DFT results

* CoS₃Y (Pnma, orthorhombic): r²SCAN Y 4d PDOS per atom integrated over occupied states 1.8, Co 3d PDOS per atom integrated over occupied states 7.7, barycentre of the filled part of the Co 3d band referenced to the valence band edge Ev -2.22 eV, S 3p PDOS per atom integrated over occupied states 4.6, barycentre of the filled part of the S 3p band referenced to the valence band edge Ev -3.95 eV
* Ba6AsP2S (P21/c): r²SCAN+rVV10 P 3p PDOS per atom integrated over occupied states 4.9, normalized first moment of the occupied P 3p projected density of states about EF -1.87 eV, S 3p PDOS per atom integrated over occupied states 5.5, normalized first moment of the occupied S 3p projected density of states about EF -3.77 eV
* HfCuIn (Cmcm): r²SCAN Hf 5d PDOS per atom integrated over occupied states 3.2, normalized first moment of the occupied Hf 5d projected density of states about EF -2.35 eV, Cu 3d PDOS per atom integrated over occupied states 9.7, normalized first moment of the occupied Cu 3d projected density of states about EF -3.84 eV, In 5s PDOS per atom integrated over occupied states 1.1, normalized first moment of the occupied In 5s projected density of states about EF -6.75 eV
* Sr2NiIr3Sn4 (P-4m2): r²SCAN Sn 5p PDOS per atom integrated over occupied states 2.9, normalized first moment of the occupied Sn 5p projected density of states about EF -3.35 eV
* Cd3(TeO3)2Br2 (C2/m): r²SCAN+rVV10 Cd 4d PDOS per atom integrated over occupied states 9.9, barycentre of the filled part of the Cd 4d band referenced to the valence band edge Ev -6.63 eV, Te 5s PDOS per atom integrated over occupied states 1.3, barycentre of the filled part of the Te 5s band referenced to the valence band edge Ev -8.26 eV, Te 5p PDOS per atom integrated over occupied states 2.0, barycentre of the filled part of the Te 5p band referenced to the valence band edge Ev -4.11 eV
* LaPdAs (P-6m2): r²SCAN La 5d PDOS per atom integrated over occupied states 1.9, normalized first moment of the occupied La 5d projected density of states about EF -2.94 eV, La 4f PDOS per atom integrated over occupied states 0.2, normalized first moment of the occupied La 4f projected density of states about EF -2.10 eV, Pd 4d PDOS per atom integrated over occupied states 9.3, normalized first moment of the occupied Pd 4d projected density of states about EF -3.52 eV
* BiPd₈Sn₂ (C2/m, monoclinic): r²SCAN Pd 4d PDOS per atom integrated over occupied states 9.4, normalized first moment of the occupied Pd 4d projected density of states about EF -2.81 eV, Sn 5s PDOS per atom integrated over occupied states 1.3, normalized first moment of the occupied Sn 5s projected density of states about EF -8.16 eV, Sn 5p PDOS per atom integrated over occupied states 2.5, normalized first moment of the occupied Sn 5p projected density of states about EF -3.99 eV
* AlV₄Zn (P4/mmm, tetragonal): r²SCAN V 3d PDOS per atom integrated over occupied states 4.0, normalized first moment of the occupied V 3d projected density of states about EF -1.49 eV, Zn 3d PDOS per atom integrated over occupied states 9.9, normalized first moment of the occupied Zn 3d projected density of states about EF -7.17 eV, Al 3p PDOS per atom integrated over occupied states 2.5, normalized first moment of the occupied Al 3p projected density of states about EF -2.96 eV
* AsCaRu₂Si (I4mm, tetragonal): r²SCAN Ru 4d PDOS per atom integrated over occupied states 7.6, normalized first moment of the occupied Ru 4d projected density of states about EF -2.45 eV, Si 3p PDOS per atom integrated over occupied states 2.8, normalized first moment of the occupied Si 3p projected density of states about EF -3.62 eV, As 4s PDOS per atom integrated over occupied states 1.6, normalized first moment of the occupied As 4s projected density of states about EF -12.12 eV
* BrCl₂CrK (P4/mmm, tetragonal): r²SCAN+U+rVV10 K 3p PDOS per atom integrated over occupied states 6.0, normalized first moment of the occupied K 3p projected density of states about EF -14.34 eV, Cr 3d PDOS per atom integrated over occupied states 4.7, normalized first moment of the occupied Cr 3d projected density of states about EF -2.55 eV, Br 4p PDOS per atom integrated over occupied states 5.6, normalized first moment of the occupied Br 4p projected density of states about EF -3.78 eV
* Al₁₁LaRu (C2/m, monoclinic): r²SCAN Al 3p PDOS per atom integrated over occupied states 2.1, normalized first moment of the occupied Al 3p projected density of states about EF -4.21 eV
* Ir₂Nb₃V₃ (Pmm2, orthorhombic): r²SCAN Nb 4d PDOS per atom integrated over occupied states 4.3, normalized first moment of the occupied Nb 4d projected density of states about EF -2.64 eV, V 3d PDOS per atom integrated over occupied states 3.9, normalized first moment of the occupied V 3d projected density of states about EF -1.78 eV, Ir 5d PDOS per atom integrated over occupied states 7.8, normalized first moment of the occupied Ir 5d projected density of states about EF -3.77 eV
* InPt₅ (C2/m, monoclinic): r²SCAN Pt 5d PDOS per atom integrated over occupied states 9.0, normalized first moment of the occupied Pt 5d projected density of states about EF -3.17 eV, In 5s PDOS per atom integrated over occupied states 1.1, normalized first moment of the occupied In 5s projected density of states about EF -7.20 eV, In 5p PDOS per atom integrated over occupied states 2.2, normalized first moment of the occupied In 5p projected density of states about EF -4.68 eV
* ScGaGe (Cmcm): r²SCAN Ge 4s PDOS per atom integrated over occupied states 1.4, normalized first moment of the occupied Ge 4s projected density of states about EF -8.43 eV, Ge 4p PDOS per atom integrated over occupied states 2.9, normalized first moment of the occupied Ge 4p projected density of states about EF -2.93 eV
* Mg₃RhRu₂Sn₃ (P6̄2m, hexagonal): r²SCAN Ru 4d PDOS per atom integrated over occupied states 7.8, normalized first moment of the occupied Ru 4d projected density of states about EF -1.84 eV, Rh 4d PDOS per atom integrated over occupied states 8.8, normalized first moment of the occupied Rh 4d projected density of states about EF -2.31 eV, Sn 5s PDOS per atom integrated over occupied states 1.5, normalized first moment of the occupied Sn 5s projected density of states about EF -7.88 eV
* Ta2W2O11 (R-3m): r²SCAN+rVV10 Ta 5d PDOS per atom integrated over occupied states 2.2, barycentre of the filled part of the Ta 5d band referenced to the valence band edge Ev -3.70 eV, W 5d PDOS per atom integrated over occupied states 3.1, barycentre of the filled part of the W 5d band referenced to the valence band edge Ev -3.63 eV, O 2p PDOS per atom integrated over occupied states 4.8, barycentre of the filled part of the O 2p band referenced to the valence band edge Ev -2.19 eV
* F₈MnZn₃ (Cm, monoclinic): r²SCAN+U Zn 3d PDOS per atom integrated over occupied states 10, barycentre of the filled part of the Zn 3d band referenced to the valence band edge Ev -4.32 eV, Mn 3d PDOS per atom integrated over occupied states 5.1, barycentre of the filled part of the Mn 3d band referenced to the valence band edge Ev -1.45 eV, F 2p PDOS per atom integrated over occupied states 5.8, barycentre of the filled part of the F 2p band referenced to the valence band edge Ev -4.08 eV
* H₈O₈PtSr₂ (P2₁/c, monoclinic): r²SCAN Pt 5d PDOS per atom integrated over occupied states 7.7, barycentre of the filled part of the Pt 5d band referenced to the valence band edge Ev -3.25 eV, O 2p PDOS per atom integrated over occupied states 5.1, barycentre of the filled part of the O 2p band referenced to the valence band edge Ev -3.34 eV, H 1s PDOS per atom integrated over occupied states 0.3, barycentre of the filled part of the H 1s band referenced to the valence band edge Ev -6.13 eV
* Cs₃S₃SbSe (R3c, rhombohedral): r²SCAN+rVV10 Cs 5p PDOS per atom integrated over occupied states 6.0, barycentre of the filled part of the Cs 5p band referenced to the valence band edge Ev -7.53 eV, Sb 5s PDOS per atom integrated over occupied states 1.4, barycentre of the filled part of the Sb 5s band referenced to the valence band edge Ev -9.98 eV, Sb 5p PDOS per atom integrated over occupied states 2.5, Se 4p PDOS per atom integrated over occupied states 4.8
* MnCo5Zn6 (Immm): r²SCAN Mn 3d PDOS per atom integrated over occupied states 5.8, normalized first moment of the occupied Mn 3d projected density of states about EF -2.56 eV, Co 3d PDOS per atom integrated over occupied states 7.9, normalized first moment of the occupied Co 3d projected density of states about EF -2.51 eV, Zn 3d PDOS per atom integrated over occupied states 10, normalized first moment of the occupied Zn 3d projected density of states about EF -7.61 eV
* Bi5O7(NO3) (P21/c): r²SCAN O 2p PDOS per atom integrated over occupied states 4.9, barycentre of the filled part of the O 2p band referenced to the valence band edge Ev -2.49 eV
* BaGa₃Zn (I4mm, tetragonal): r²SCAN Ga 4p PDOS per atom integrated over occupied states 2.5, normalized first moment of the occupied Ga 4p projected density of states about EF -2.81 eV
* As₄Hf₂NiPd₃Zr (Pm, monoclinic): r²SCAN Pd 4d PDOS per atom integrated over occupied states 9.2, normalized first moment of the occupied Pd 4d projected density of states about EF -3.79 eV, As 4s PDOS per atom integrated over occupied states 1.5, normalized first moment of the occupied As 4s projected density of states about EF -12.15 eV, As 4p PDOS per atom integrated over occupied states 3.7, normalized first moment of the occupied As 4p projected density of states about EF -4.26 eV
* La₃Pd₃Si (C2/m, monoclinic): r²SCAN La 5d PDOS per atom integrated over occupied states 2.1, normalized first moment of the occupied La 5d projected density of states about EF -2.11 eV, La 4f PDOS per atom integrated over occupied states 0.2, normalized first moment of the occupied La 4f projected density of states about EF -1.99 eV, Pd 4d PDOS per atom integrated over occupied states 9.2, normalized first moment of the occupied Pd 4d projected density of states about EF -3.45 eV
* CsCO3 (P21/c): r²SCAN Cs 5p PDOS per atom integrated over occupied states 6.0, barycentre of the filled part of the Cs 5p band referenced to the valence band edge Ev -5.92 eV, C 2p PDOS per atom integrated over occupied states 1.4, barycentre of the filled part of the C 2p band referenced to the valence band edge Ev -5.31 eV, O 2p PDOS per atom integrated over occupied states 4.6, barycentre of the filled part of the O 2p band referenced to the valence band edge Ev -2.77 eV
* Sc2FeIr5B2 (P4/mbm): r²SCAN Sc 3d PDOS per atom integrated over occupied states 1.9, normalized first moment of the occupied Sc 3d projected density of states about EF -3.18 eV, Fe 3d PDOS per atom integrated over occupied states 6.4, normalized first moment of the occupied Fe 3d projected density of states about EF -3.94 eV, Ir 5d PDOS per atom integrated over occupied states 7.9, normalized first moment of the occupied Ir 5d projected density of states about EF -3.69 eV
* NaNpS₄Tl₂ (P2/m, monoclinic): r²SCAN+rVV10 S 3p PDOS per atom integrated over occupied states 4.5, barycentre of the filled part of the S 3p band referenced to the valence band edge Ev -2.17 eV
* CoLaO₆RuSr (Pc, monoclinic): r²SCAN+U La 5d PDOS per atom integrated over occupied states 1.2, barycentre of the filled part of the La 5d band referenced to the valence band edge Ev -3.40 eV, La 4f PDOS per atom integrated over occupied states 0.2, barycentre of the filled part of the La 4f band referenced to the valence band edge Ev -2.39 eV, Co 3d PDOS per atom integrated over occupied states 7.1, barycentre of the filled part of the Co 3d band referenced to the valence band edge Ev -2.85 eV
* Al₃AuCe (I4mm, tetragonal): r²SCAN Al 3p PDOS per atom integrated over occupied states 2.2, normalized first moment of the occupied Al 3p projected density of states about EF -3.17 eV
* Hf2Co3Ru (R-3m): r²SCAN Hf 5d PDOS per atom integrated over occupied states 3.1, normalized first moment of the occupied Hf 5d projected density of states about EF -2.66 eV, Ru 4d PDOS per atom integrated over occupied states 7.4, normalized first moment of the occupied Ru 4d projected density of states about EF -2.97 eV, Co 3d PDOS per atom integrated over occupied states 7.7, normalized first moment of the occupied Co 3d projected density of states about EF -2.52 eV
* RbHg2InF8 (P-1): r²SCAN Rb 4p PDOS per atom integrated over occupied states 6.0, barycentre of the filled part of the Rb 4p band referenced to the valence band edge Ev -7.14 eV, Hg 5d PDOS per atom integrated over occupied states 9.9, barycentre of the filled part of the Hg 5d band referenced to the valence band edge Ev -3.98 eV, In 5s PDOS per atom integrated over occupied states 0.4, barycentre of the filled part of the In 5s band referenced to the valence band edge Ev -4.82 eV
* CsTlUCl6 (P-31c): r²SCAN+U Cs 5p PDOS per atom integrated over occupied states 6.0, barycentre of the filled part of the Cs 5p band referenced to the valence band edge Ev -7.23 eV, Tl 6s PDOS per atom integrated over occupied states 2.0, barycentre of the filled part of the Tl 6s band referenced to the valence band edge Ev -3.89 eV, Tl 6p PDOS per atom integrated over occupied states 0.6, U 6d PDOS per atom integrated over occupied states 2.2